ZrCuSiAs (space group P4/nmm) (+2% (001) biaxial strain) was studied in GGA-PBE, where its mean density of states in a window of roughly ±0.2 eV centred on EF equals 0.175 states/eV per atom, its energy relative to the unstrained structure equals 8.931 meV per atom and its mean in-plane normal stress in the tension-positive convention equals 4.190 GPa.